Relaxed structures from a DFT study of an O vacancy holding one H in amorphous In-Ga-Sn oxide (In:Ga:Sn = 4:1:1)

They can include metastable forms and reference structures, such as a clean host or a free molecule. Learned potentials proposed many of the starting structures, and made any amorphous part.

A periodic cell (Ga10HIn40O94Sn10, charge +1), relaxed in r2SCAN:
155
Lattice="12.4992 0 0 0 12.4992 0 0 0 12.4992" pbc="T T T"
In 5.955 10.085 0.023
O 0.179 0.587 0.07
O 7.465 4.953 0.148
Sn 3.785 0.22 0.343
In 0.743 5.125 0.391
O 12.29 7.24 0.373
O 7.794 10.777 0.544
In 3.949 6.723 0.718
In 10.273 7.872 0.844
O 2.793 11.041 0.781
O 10.312 11.32 0.943
In 7.202 1.377 1.138
O 4.859 4.808 1.19
O 2.44 8.315 1.241
In 12.299 11.01 1.19
O 1.506 3.399 1.4
O 5.489 0.027 1.454
O 11.149 2.131 1.675
In 3.775 3.129 1.734
O 7.145 7.269 1.723
Sn 0.64 1.525 1.826
In 10.415 4.222 1.76
O 8.601 3.129 1.942
O 2.777 1.175 1.999
In 6.964 4.537 2.106
O 9.805 6.228 2.095
O 5.278 9.784 2.191
In 0.83 7.527 2.31
O 12.004 9.203 2.347
Sn 8.824 10.928 2.28
O 5.9 2.732 2.541
O 9.302 8.864 2.487
In 3.139 9.875 2.491
O 8.306 0.379 2.556
O 12.235 5.071 2.56
O 2.101 5.844 2.729
O 0.476 12.169 2.731
O 4.533 7.122 2.818
Ga 5.989 8.212 2.852
Ga 8.543 7.113 3.195
Ga 1.282 4.107 3.292
In 9.525 1.84 3.375
In 5.542 11.709 3.425
O 3.157 3.554 3.734
O 3.38 11.613 3.708
O 0.826 2.234 3.772
O 7.359 10.716 3.778
O 10.251 11.017 3.775
O 7.769 5.406 3.89
In 3.687 5.664 4.071
Sn 10.91 9.09 4.14
In 2.764 1.249 4.197
O 10.431 3.796 4.176
O 2.403 9.08 4.236
O 12.474 7.495 4.277
O 7.049 7.878 4.333
In 11.409 5.737 4.46
O 5.125 0.898 4.624
O 9.834 7.363 4.639
In 12.041 11.933 4.596
O 10.884 1.082 4.713
In 6.002 2.784 4.704
O 8.072 2.449 4.907
O 5.386 4.805 4.957
O 0.641 4.447 5.176
Ga 6.475 6.294 5.24
In 8.921 4.452 5.54
O 12.357 9.978 5.458
In 2.645 10.779 5.547
In 11.816 2.721 5.598
In 8.271 11.26 5.588
O 1.326 12.46 5.629
In 1.479 7.907 5.686
O 4.878 10.997 5.833
O 2.633 6.114 5.943
O 9.792 9.691 5.915
O 5.083 7.245 6.17
O 3.217 1.661 6.25
O 10.742 5.291 6.389
O 7.856 6.206 6.507
In 8.651 8.092 6.531
Sn 4.794 0.4 6.678
Ga 1.634 4.533 6.774
In 8.31 1.642 6.935
O 5.982 2.037 6.908
O 2.843 9.154 6.919
In 5.093 9.182 6.872
O 7.23 9.663 6.897
H 9.981 11.741 7.113
O 10.499 2.017 7.151
O 0.879 2.67 7.248
Ga 1.761 0.886 7.277
O 8.113 3.696 7.256
Ga 4.134 6.059 7.319
O 0.305 7.847 7.424
In 11.419 9.607 7.482
O 10.81 11.669 7.608
O 3.106 12.017 7.682
O 3.187 4.429 7.796
O 5.669 5.144 7.879
In 11.291 6.296 8.144
O 9.984 8.126 8.207
O 0.604 5.049 8.347
In 5.006 3.252 8.431
Sn 7.611 5.232 8.437
O 5.675 12.236 8.473
O 0.544 0.443 8.665
In 7.015 10.724 8.732
Sn 10.94 0.891 8.753
In 1.937 8.796 8.751
O 3.597 7.023 8.894
O 8.73 1.051 9.003
Ga 0.399 3.274 9.02
O 5.264 9.53 8.952
O 9.509 5.387 9.068
O 3.922 1.591 9.202
O 7.266 7.11 9.173
O 12.467 9.757 9.335
Sn 3.925 12.017 9.622
O 6.937 3.674 9.726
O 8.62 10.34 9.832
O 11.495 2.504 9.858
In 2.597 5.41 9.959
O 2.577 10.506 9.951
In 5.417 7.792 10.119
In 8.867 8.215 10.133
O 11.55 6.669 10.219
O 4.181 3.993 10.314
O 1.611 3.471 10.383
In 0.677 11.791 10.48
O 11.053 12.359 10.531
Sn 8.04 2.132 10.574
O 1.658 7.903 10.612
Ga 3.08 2.377 10.694
O 2.547 0.424 11.025
In 10.125 5.146 11.012
Sn 12.227 8.392 10.982
O 9.448 3.215 11.378
O 4.949 11.665 11.379
O 7.069 8.525 11.472
O 5.484 6.32 11.598
O 10.4 9.121 11.555
In 9.409 11.242 11.554
In 5.737 4.179 11.672
O 9.096 6.834 11.797
O 8.818 0.766 11.938
O 6.518 2.188 11.872
In 2.567 9.458 11.864
O 0.504 10.142 11.937
In 10.894 1.735 11.987
O 2.499 5.709 12.049
O 4.459 8.667 11.973
O 3.933 2.189 12.344
O 11.452 4.334 12.393
Ga 7.249 6.81 12.383

A periodic cell (Ga10HIn40O94Sn10, charge +1), relaxed in HSE06:
155
Lattice="12.4992 0 0 0 12.4992 0 0 0 12.4992" pbc="T T T"
In 5.961 10.067 0.015
O 0.175 0.605 0.051
O 7.443 4.951 0.192
Sn 3.806 0.217 0.342
O 12.293 7.299 0.417
In 0.748 5.184 0.486
O 7.778 10.784 0.564
In 3.936 6.714 0.706
In 10.255 7.829 0.827
O 2.835 11.041 0.773
O 10.298 11.317 0.927
In 7.206 1.39 1.167
O 4.834 4.794 1.184
O 2.463 8.338 1.237
In 12.274 11.013 1.163
O 1.506 3.402 1.398
O 5.494 0.052 1.468
O 11.161 2.137 1.656
In 3.768 3.124 1.734
In 10.404 4.205 1.724
O 7.151 7.271 1.731
Sn 0.645 1.542 1.794
O 2.785 1.179 1.993
O 8.611 3.13 1.981
In 6.968 4.525 2.139
O 9.796 6.206 2.093
O 5.291 9.775 2.2
In 0.86 7.62 2.343
Sn 8.83 10.93 2.286
O 12.063 9.276 2.409
O 8.346 0.391 2.536
O 9.328 8.861 2.458
In 3.164 9.887 2.485
O 5.899 2.744 2.565
O 12.197 4.996 2.596
O 2.044 5.862 2.709
O 0.508 12.179 2.662
O 4.516 7.101 2.802
Ga 5.973 8.187 2.847
Ga 8.541 7.107 3.192
Ga 1.262 4.082 3.306
In 9.521 1.843 3.421
In 5.57 11.716 3.417
O 3.131 3.575 3.715
O 10.275 11.007 3.741
O 3.415 11.603 3.707
O 0.835 2.199 3.757
O 7.385 10.758 3.796
O 7.774 5.401 3.906
In 3.654 5.658 4.052
Sn 10.897 9.094 4.134
In 2.759 1.215 4.173
O 2.369 9.087 4.215
O 10.432 3.749 4.254
O 12.462 7.484 4.278
O 7.026 7.859 4.327
In 11.405 5.721 4.456
In 12.09 11.899 4.49
O 5.163 0.875 4.645
O 9.828 7.38 4.614
O 10.907 1.022 4.713
In 5.997 2.777 4.725
O 8.057 2.453 4.93
O 5.372 4.806 4.925
O 0.624 4.414 5.185
Ga 6.461 6.285 5.248
O 12.308 9.984 5.462
In 2.668 10.759 5.536
In 11.824 2.669 5.593
In 8.92 4.454 5.565
O 1.328 12.402 5.609
In 1.46 7.907 5.687
In 8.258 11.265 5.655
O 2.615 6.114 5.926
O 9.76 9.694 5.885
O 4.845 10.978 5.871
O 3.2 1.612 6.203
O 5.072 7.236 6.189
O 10.7 5.385 6.375
O 7.838 6.213 6.52
In 8.657 8.084 6.509
Sn 4.784 0.391 6.683
Ga 1.621 4.529 6.774
H 10.477 12.036 6.764
O 5.949 2.036 6.926
O 2.822 9.148 6.921
In 5.085 9.164 6.887
O 7.224 9.646 6.899
In 8.291 1.629 6.954
O 10.498 1.955 7.135
O 0.878 2.638 7.234
Ga 1.739 0.854 7.251
O 8.12 3.691 7.272
Ga 4.128 6.046 7.33
O 0.29 7.874 7.42
In 11.376 9.635 7.473
O 10.661 11.666 7.635
O 3.102 12.049 7.708
O 3.182 4.424 7.784
O 5.674 5.128 7.879
In 11.287 6.322 8.139
O 9.959 8.149 8.2
O 0.559 5.021 8.316
In 5.018 3.256 8.45
Sn 7.618 5.226 8.448
O 5.656 12.191 8.465
O 0.514 0.421 8.643
In 1.896 8.82 8.745
In 7.007 10.699 8.722
Sn 10.906 0.881 8.773
O 3.592 6.984 8.918
O 5.289 9.476 8.949
O 8.731 1.117 9.037
Ga 0.395 3.252 9.001
O 9.523 5.38 9.064
O 3.98 1.591 9.233
O 7.269 7.07 9.223
O 12.441 9.775 9.322
Sn 3.925 12.03 9.631
O 6.958 3.695 9.756
O 11.504 2.479 9.855
O 8.565 10.326 9.878
O 2.583 10.514 9.94
In 2.622 5.38 9.978
In 5.419 7.769 10.134
In 8.859 8.209 10.141
O 11.538 6.719 10.206
O 1.643 3.454 10.324
O 4.201 3.987 10.333
In 0.674 11.792 10.45
O 11.041 12.334 10.524
Sn 8.066 2.178 10.609
O 1.639 7.956 10.609
Ga 3.094 2.363 10.694
O 2.551 0.422 11.015
In 10.16 5.159 10.993
Sn 12.218 8.424 10.985
O 9.494 3.23 11.412
O 4.949 11.661 11.383
O 7.066 8.506 11.493
O 5.477 6.318 11.622
O 10.392 9.107 11.562
In 9.378 11.244 11.562
In 5.739 4.182 11.699
O 9.087 6.814 11.789
O 8.834 0.777 11.932
O 6.555 2.215 11.907
In 2.575 9.475 11.853
O 0.509 10.17 11.924
In 10.885 1.69 11.992
O 2.465 5.735 12.046
O 4.457 8.672 11.961
O 3.935 2.173 12.349
O 11.469 4.438 12.409
Ga 7.247 6.798 12.397

A periodic cell (Ga10HIn40O94Sn10, charge +1), relaxed in r2SCAN:
155
Lattice="12.4992 0 0 0 12.4992 0 0 0 12.4992" pbc="T T T"
In 6.012 10.014 0.011
Sn 3.844 0.234 0.239
O 7.391 4.862 0.197
In 0.708 5.196 0.398
O 12.239 7.283 0.435
O 7.797 10.821 0.616
In 3.925 6.713 0.71
O 2.79 11.1 0.734
In 10.164 7.742 0.786
In 7.361 1.191 1.017
O 10.35 11.364 1.018
O 4.813 4.774 1.126
In 12.339 11.011 1.219
O 1.457 3.424 1.344
O 2.449 8.397 1.31
O 5.518 0.1 1.428
O 11.139 2.09 1.545
Sn 0.624 1.55 1.73
In 3.712 3.126 1.697
In 10.37 4.143 1.698
O 7.13 7.343 1.669
O 2.745 1.19 1.926
O 8.547 2.996 1.915
O 9.598 6.079 1.917
In 6.896 4.373 2.142
O 5.273 9.798 2.169
In 0.818 7.63 2.332
Sn 8.88 10.854 2.328
O 9.389 8.817 2.448
O 12.111 9.34 2.516
In 3.131 10.029 2.504
O 8.305 0.312 2.633
O 12.141 5.032 2.562
O 2.013 5.896 2.607
O 5.682 2.756 2.748
O 0.547 12.208 2.74
O 4.516 7.097 2.787
Ga 5.959 8.208 2.829
Ga 8.49 7.029 3.149
Ga 1.221 4.122 3.23
In 5.715 11.649 3.326
In 9.473 1.835 3.446
O 0.754 2.254 3.696
O 3.05 3.659 3.678
O 3.591 11.743 3.734
O 7.469 10.598 3.812
O 7.655 5.363 3.872
O 10.232 10.957 3.924
In 3.573 5.716 4.033
In 2.597 1.181 4.085
O 10.4 3.723 4.212
Sn 10.893 8.976 4.183
O 12.496 7.497 4.32
O 7.023 7.862 4.286
O 2.384 9.289 4.261
O 9.876 7.18 4.428
In 11.425 5.7 4.475
In 12.137 11.891 4.607
H 7.095 0.87 4.72
O 10.91 1.008 4.691
O 6.159 0.602 4.79
O 7.967 2.487 4.918
In 5.666 2.83 4.852
O 5.227 4.923 5.092
O 0.619 4.431 5.157
Ga 6.413 6.356 5.237
In 8.885 4.523 5.503
O 3.898 1.658 5.624
In 11.854 2.65 5.582
O 12.323 10.019 5.571
In 2.792 10.882 5.634
In 8.606 11.181 5.557
O 1.477 0.103 5.679
In 1.434 8.102 5.713
O 2.573 6.262 5.894
O 9.774 9.371 5.916
O 4.961 10.981 5.851
O 5.134 7.398 6.271
O 10.705 5.333 6.399
O 7.82 6.229 6.478
Sn 5.044 0.338 6.717
Ga 1.575 4.667 6.731
In 8.372 1.762 6.916
In 8.456 8.114 6.919
O 6.035 2.097 7.029
O 2.818 9.217 6.974
In 5.23 9.309 7.045
O 10.539 1.943 7.148
O 7.319 9.857 7.089
O 0.944 2.612 7.209
O 8.177 3.77 7.276
Ga 4.106 6.18 7.279
O 0.244 7.88 7.451
Ga 1.932 0.953 7.555
In 11.325 9.707 7.554
O 3.282 12.034 7.627
O 3.125 4.577 7.723
O 10.187 11.509 7.767
O 5.606 5.2 7.919
In 11.244 6.357 8.142
In 4.833 3.311 8.301
O 0.5 5.03 8.274
Sn 7.545 5.267 8.436
O 9.961 8.215 8.389
In 7.882 11.475 8.447
O 5.811 12.24 8.539
O 0.519 0.171 8.552
Sn 10.976 0.668 8.648
O 3.3 1.858 8.651
In 1.881 8.721 8.767
Ga 0.362 3.273 8.948
O 3.544 7.031 8.92
O 8.603 1.014 8.991
O 7.202 7.293 8.966
O 9.426 5.507 9.061
O 4.964 9.633 9.076
O 12.417 9.752 9.388
Sn 4.146 11.503 9.565
O 11.558 2.307 9.753
O 6.93 3.73 9.75
In 2.599 5.375 9.963
O 2.487 10.425 9.983
In 5.361 7.827 10.113
O 8.339 10.416 10.088
O 4.151 3.863 10.236
O 11.58 6.628 10.238
In 8.732 8.32 10.184
O 1.54 3.49 10.352
Ga 2.988 2.288 10.515
In 0.719 11.736 10.482
O 11.054 12.3 10.537
Sn 8.004 2.176 10.555
O 1.598 7.877 10.659
O 2.765 0.356 10.789
In 10.114 5.165 10.966
Sn 12.17 8.394 10.99
O 9.506 3.199 11.247
O 5.008 11.549 11.418
O 5.479 6.249 11.489
O 7.002 8.441 11.496
O 10.34 9.096 11.596
In 9.445 11.228 11.63
In 5.667 4.114 11.652
O 8.993 6.791 11.713
O 8.836 0.779 11.906
In 10.951 1.708 11.85
O 6.502 2.134 11.869
In 2.531 9.404 11.911
O 2.489 5.707 12.036
O 4.428 8.6 12.005
O 0.477 10.117 11.973
O 3.846 2.194 12.244
O 11.437 4.367 12.358
Ga 7.186 6.704 12.39
O 0.267 0.556 12.482

A periodic cell (Ga10HIn40O94Sn10, charge +1), relaxed in HSE06:
155
Lattice="12.4992 0 0 0 12.4992 0 0 0 12.4992" pbc="T T T"
O 0.311 0.542 0.004
In 6.009 10.007 0.006
Sn 3.808 0.217 0.218
O 7.386 4.873 0.286
In 0.726 5.259 0.524
O 12.244 7.359 0.472
O 7.739 10.996 0.59
In 3.947 6.676 0.702
O 2.794 11.087 0.737
In 7.365 0.809 0.801
In 10.16 7.732 0.765
O 10.356 11.329 0.93
O 4.798 4.705 1.108
In 12.359 11.076 1.185
O 2.491 8.402 1.304
O 5.46 0.073 1.428
O 1.462 3.438 1.374
O 11.19 2.126 1.457
In 10.364 4.16 1.641
Sn 0.631 1.58 1.734
In 3.692 3.112 1.738
O 7.175 7.395 1.696
O 2.743 1.192 1.947
O 8.633 3.079 2.005
O 9.685 6.137 2.023
In 6.901 4.263 2.193
O 5.289 9.788 2.167
In 0.842 7.738 2.345
Sn 8.921 10.887 2.282
O 9.45 8.879 2.394
O 8.348 0.344 2.545
O 12.192 9.456 2.541
In 3.158 10.021 2.5
O 12.09 4.947 2.626
O 1.925 5.943 2.597
O 0.547 12.25 2.732
O 4.529 7.048 2.756
Ga 5.944 8.195 2.83
O 5.602 2.786 2.87
Ga 8.457 7.018 3.156
Ga 1.181 4.11 3.287
In 5.728 11.661 3.325
In 9.416 1.863 3.492
O 0.771 2.239 3.722
O 3.007 3.736 3.694
O 3.615 11.696 3.746
O 7.5 10.627 3.751
O 7.625 5.365 3.901
O 10.248 11.017 3.856
In 3.513 5.756 4.03
In 2.571 1.094 4.082
Sn 10.909 9.057 4.124
O 2.397 9.233 4.234
O 12.406 7.523 4.28
O 6.966 7.858 4.312
O 10.364 3.714 4.369
In 11.335 5.728 4.454
O 9.755 7.331 4.499
In 12.145 11.906 4.586
O 10.911 1.017 4.663
O 6.166 0.546 4.841
H 7.034 1.016 4.786
In 5.549 2.852 4.928
O 7.91 2.417 4.967
O 5.155 4.949 5.114
O 0.539 4.449 5.185
Ga 6.35 6.355 5.269
In 8.825 4.534 5.545
O 12.361 10.042 5.543
In 8.571 11.225 5.509
O 3.861 1.604 5.616
In 11.853 2.628 5.586
In 2.813 10.815 5.644
O 1.503 0.037 5.673
In 1.365 8.122 5.698
O 2.511 6.281 5.886
O 9.872 9.531 5.866
O 4.961 10.925 5.877
O 5.077 7.397 6.298
O 10.548 5.577 6.359
O 7.734 6.24 6.521
In 8.678 8.037 6.561
Sn 5.057 0.3 6.702
Ga 1.528 4.732 6.72
In 8.386 1.773 6.955
O 5.97 2.096 7.036
O 2.737 9.197 6.974
O 7.435 9.728 7.031
In 5.381 9.279 7.052
O 10.546 1.923 7.158
O 0.941 2.563 7.194
O 8.148 3.772 7.305
Ga 4.085 6.178 7.314
O 0.212 7.886 7.444
Ga 1.951 0.933 7.54
In 11.337 9.715 7.55
O 3.32 12.032 7.643
O 3.067 4.601 7.735
O 10.227 11.509 7.83
O 5.581 5.155 7.92
In 11.213 6.388 8.145
O 0.378 4.985 8.203
In 4.76 3.305 8.284
O 9.907 8.211 8.285
In 7.962 11.422 8.374
O 0.546 0.142 8.534
Sn 7.519 5.274 8.472
O 5.856 12.156 8.483
Sn 11.031 0.66 8.642
O 3.281 1.857 8.66
In 1.862 8.712 8.767
Ga 0.387 3.26 8.919
O 8.589 1.027 8.982
O 3.545 6.994 8.975
O 9.42 5.501 9.063
O 7.128 7.174 9.139
O 4.989 9.584 9.057
O 12.428 9.748 9.379
Sn 4.196 11.445 9.536
O 11.611 2.274 9.755
O 6.998 3.779 9.832
In 2.67 5.346 10.033
O 2.528 10.406 9.978
O 8.351 10.381 10.043
In 8.704 8.274 10.114
O 11.547 6.689 10.22
In 5.351 7.804 10.163
O 1.577 3.503 10.308
O 4.199 3.83 10.262
Sn 8.075 2.211 10.548
Ga 2.994 2.267 10.526
In 0.772 11.714 10.45
O 11.124 12.282 10.524
O 1.586 7.899 10.662
O 2.761 0.34 10.79
In 10.137 5.183 10.945
Sn 12.172 8.415 10.994
O 9.588 3.195 11.271
O 5.013 11.549 11.403
O 7.026 8.455 11.546
O 10.325 9.072 11.549
In 9.518 11.18 11.527
O 5.472 6.247 11.573
In 5.715 4.087 11.691
O 8.99 6.778 11.726
O 8.912 0.734 11.795
In 10.994 1.651 11.835
O 6.592 2.1 11.875
In 2.53 9.393 11.911
O 4.431 8.614 11.993
O 0.487 10.133 11.959
O 2.469 5.733 12.065
O 3.845 2.163 12.257
O 11.45 4.54 12.386
Ga 7.198 6.704 12.426

A periodic cell (Ga10HIn40O94Sn10, charge +1), relaxed in r2SCAN:
155
Lattice="12.4992 0 0 0 12.4992 0 0 0 12.4992" pbc="T T T"
O 0.186 0.552 0.04
In 5.983 10.071 0.007
O 7.436 4.86 0.084
Sn 3.812 0.195 0.329
In 0.748 5.188 0.49
O 12.276 7.245 0.467
In 3.932 6.718 0.632
O 7.782 10.78 0.645
O 2.84 11.013 0.791
In 10.244 7.834 0.888
O 4.826 4.824 1.15
O 10.288 11.344 1.11
In 7.204 1.364 1.203
O 2.415 8.303 1.224
In 12.268 10.941 1.216
O 1.516 3.379 1.395
O 5.494 0.047 1.512
O 11.187 2.124 1.613
In 10.377 4.207 1.584
In 3.768 3.119 1.709
O 7.04 7.088 1.707
Sn 0.676 1.482 1.78
O 8.614 3.102 1.943
O 9.614 6.118 1.911
O 2.782 1.148 1.986
In 6.978 4.545 2.078
O 5.339 9.764 2.19
In 0.858 7.647 2.411
Sn 8.773 10.881 2.393
O 9.217 8.798 2.519
O 11.903 9.189 2.457
In 3.208 9.814 2.474
O 8.335 0.393 2.649
O 5.874 2.793 2.574
O 12.138 4.898 2.582
O 1.969 5.814 2.71
O 0.462 12.131 2.71
O 4.406 7.163 2.786
Ga 5.945 8.134 2.804
In 9.735 1.828 3.247
Ga 8.492 7.015 3.178
Ga 1.27 4.013 3.283
In 5.547 11.674 3.488
O 0.837 2.161 3.744
O 3.186 3.559 3.727
O 3.393 11.554 3.678
O 7.697 5.33 3.936
O 7.377 10.772 3.918
In 3.593 5.697 4.036
O 10.142 10.899 3.979
In 2.76 1.163 4.181
O 2.26 9.056 4.159
H 7.628 1.288 4.289
O 10.38 3.665 4.348
O 7.012 7.845 4.266
Sn 10.822 8.906 4.256
O 9.895 7.063 4.443
O 12.485 7.444 4.352
In 11.519 5.622 4.467
O 5.08 0.927 4.609
In 12.06 11.806 4.561
O 10.906 0.971 4.707
O 7.853 2.124 4.743
In 5.773 2.913 4.734
O 5.275 4.944 5.054
O 0.68 4.339 5.186
Ga 6.428 6.395 5.3
In 2.694 10.716 5.518
In 9.019 4.727 5.554
O 12.236 9.927 5.554
O 1.341 12.364 5.582
In 11.804 2.609 5.65
In 8.599 11.174 5.651
In 1.445 7.928 5.76
O 4.875 11.001 5.789
O 2.63 6.141 5.945
O 9.694 9.291 5.972
O 3.174 1.605 6.245
O 10.852 5.337 6.442
O 5.166 7.398 6.354
O 7.855 6.271 6.526
Sn 4.798 0.401 6.689
Ga 1.647 4.479 6.78
In 8.299 1.669 6.88
O 5.928 2.102 6.856
O 2.811 9.15 6.919
O 8.061 3.723 7.043
In 8.393 8.145 7.144
In 5.173 9.38 7.081
O 7.276 9.883 7.128
O 10.444 1.902 7.166
Ga 1.746 0.76 7.252
O 0.853 2.556 7.255
Ga 4.136 6.102 7.317
O 0.277 7.862 7.5
In 11.321 9.683 7.579
O 3.217 4.399 7.739
O 3.144 11.956 7.681
O 10.125 11.464 7.761
O 5.657 5.156 7.936
In 11.338 6.346 8.187
O 5.779 12.116 8.342
In 4.982 3.223 8.427
O 0.614 4.971 8.361
Sn 7.593 5.201 8.413
O 0.438 0.148 8.497
O 10.001 8.202 8.489
In 7.794 11.482 8.508
Sn 10.899 0.631 8.667
In 1.947 8.785 8.784
O 3.525 6.968 8.911
O 8.566 1.001 9.036
Ga 0.358 3.181 9.001
O 9.489 5.358 9.004
O 7.286 7.26 9.02
O 4.893 9.631 9.108
O 4.069 1.452 9.215
O 12.435 9.749 9.398
Sn 4.096 11.765 9.569
O 6.967 3.639 9.684
O 11.499 2.279 9.774
In 2.553 5.308 9.932
O 2.502 10.515 9.986
In 5.37 7.85 10.1
O 8.329 10.446 10.145
O 1.628 3.321 10.304
O 4.154 3.912 10.282
O 11.61 6.618 10.262
In 8.777 8.372 10.281
In 0.703 11.76 10.488
Ga 3.104 2.229 10.64
Sn 8.039 2.154 10.643
O 11.036 12.271 10.551
O 1.637 7.911 10.657
O 2.576 0.371 11.024
In 10.134 5.186 10.967
Sn 12.207 8.389 11.014
O 9.515 3.233 11.318
O 4.987 11.63 11.416
O 5.494 6.272 11.472
O 7.016 8.457 11.538
In 5.665 4.13 11.663
O 10.392 9.129 11.662
In 9.412 11.274 11.705
O 9.058 6.824 11.752
In 10.963 1.715 11.878
O 6.524 2.175 11.92
In 2.56 9.455 11.872
O 8.865 0.817 12.003
O 2.479 5.658 12.015
O 4.446 8.624 12.016
O 0.488 10.116 11.989
O 3.947 2.168 12.332
O 11.518 4.346 12.31
Ga 7.22 6.713 12.35

A periodic cell (Ga10HIn40O94Sn10, charge +1), relaxed in HSE06:
155
Lattice="12.4992 0 0 0 12.4992 0 0 0 12.4992" pbc="T T T"
O 0.179 0.574 0.049
In 5.976 10.058 0.004
O 7.423 4.867 0.114
Sn 3.809 0.19 0.33
In 0.746 5.212 0.522
O 12.263 7.279 0.491
In 3.922 6.709 0.626
O 7.761 10.793 0.637
O 2.856 11.011 0.796
In 10.217 7.815 0.856
O 4.804 4.806 1.127
O 10.277 11.318 1.08
In 7.189 1.384 1.226
O 2.41 8.315 1.243
In 12.25 10.946 1.216
O 1.501 3.385 1.397
O 5.483 0.071 1.518
O 11.185 2.142 1.609
In 10.375 4.218 1.572
In 3.756 3.118 1.707
O 7.038 7.108 1.698
Sn 0.664 1.495 1.781
O 9.595 6.118 1.888
O 2.77 1.152 1.983
O 8.626 3.117 1.962
In 6.991 4.547 2.097
O 5.319 9.755 2.193
In 0.848 7.671 2.42
Sn 8.771 10.885 2.371
O 9.223 8.81 2.471
O 11.945 9.24 2.513
In 3.198 9.822 2.481
O 8.364 0.405 2.615
O 5.881 2.812 2.589
O 12.116 4.884 2.607
O 1.94 5.824 2.71
O 0.437 12.146 2.696
O 4.407 7.125 2.769
Ga 5.927 8.123 2.794
In 9.742 1.841 3.249
Ga 8.495 7.035 3.161
Ga 1.258 4.011 3.288
In 5.54 11.682 3.469
O 0.85 2.155 3.74
O 3.169 3.576 3.706
O 3.401 11.555 3.684
O 7.72 5.346 3.933
O 7.37 10.801 3.887
In 3.583 5.683 4.026
O 10.121 10.897 3.968
In 2.75 1.138 4.168
O 2.291 9.062 4.187
H 7.638 1.262 4.323
O 6.994 7.837 4.251
Sn 10.828 8.925 4.259
O 10.38 3.66 4.397
O 9.921 7.099 4.391
O 0.006 7.449 4.362
In 11.525 5.637 4.476
In 12.051 11.799 4.546
O 5.106 0.911 4.618
O 10.927 0.976 4.686
In 5.787 2.895 4.746
O 7.856 2.1 4.762
O 5.29 4.935 5.013
O 0.668 4.329 5.199
Ga 6.422 6.395 5.298
In 2.706 10.706 5.525
In 11.809 2.594 5.65
In 9.02 4.742 5.561
O 12.194 9.941 5.557
In 8.569 11.155 5.632
O 1.335 12.324 5.581
In 1.461 7.914 5.77
O 4.856 10.987 5.813
O 2.639 6.128 5.94
O 9.67 9.294 5.961
O 3.172 1.559 6.212
O 10.82 5.424 6.428
O 5.162 7.389 6.369
O 7.846 6.278 6.525
Sn 4.801 0.388 6.688
Ga 1.646 4.474 6.786
In 8.328 1.674 6.896
O 5.91 2.095 6.862
O 2.791 9.152 6.938
O 8.075 3.725 7.042
In 8.393 8.142 7.143
In 5.172 9.37 7.096
O 7.265 9.862 7.137
Ga 1.743 0.736 7.237
O 10.463 1.874 7.17
O 0.859 2.53 7.245
Ga 4.14 6.088 7.331
O 0.279 7.87 7.496
In 11.306 9.686 7.58
O 3.217 4.389 7.742
O 3.153 11.974 7.703
O 10.139 11.463 7.789
O 5.667 5.128 7.921
In 11.344 6.36 8.188
O 0.586 4.945 8.34
O 5.775 12.091 8.335
In 4.996 3.212 8.44
Sn 7.597 5.199 8.411
O 0.448 0.139 8.502
O 9.989 8.209 8.481
In 7.802 11.485 8.491
Sn 10.922 0.614 8.672
In 1.925 8.804 8.794
O 3.529 6.933 8.931
O 8.55 1.012 9.038
Ga 0.37 3.164 8.99
O 9.491 5.359 8.999
O 7.284 7.239 9.026
O 4.882 9.605 9.112
O 4.109 1.441 9.246
O 12.433 9.746 9.392
Sn 4.104 11.764 9.572
O 6.991 3.646 9.691
O 11.523 2.255 9.774
In 2.593 5.277 9.947
O 2.509 10.524 9.996
In 5.368 7.843 10.109
O 8.341 10.446 10.124
O 1.665 3.312 10.266
O 4.184 3.898 10.296
O 11.6 6.65 10.255
In 8.766 8.372 10.27
In 0.713 11.759 10.488
Ga 3.123 2.213 10.647
Sn 8.063 2.169 10.646
O 11.052 12.261 10.55
O 1.626 7.949 10.664
O 2.576 0.371 11.036
In 10.141 5.199 10.953
Sn 12.203 8.409 11.014
O 9.549 3.238 11.308
O 4.975 11.617 11.421
O 5.495 6.273 11.477
O 7.006 8.461 11.527
O 10.385 9.113 11.647
In 5.681 4.131 11.68
O 9.037 6.819 11.727
In 9.396 11.276 11.688
In 10.958 1.687 11.873
O 6.566 2.192 11.936
In 2.558 9.46 11.883
O 8.892 0.82 11.973
O 2.453 5.679 12.011
O 4.435 8.614 12.026
O 0.485 10.134 11.994
O 3.957 2.152 12.343
O 11.511 4.423 12.325
Ga 7.211 6.716 12.351
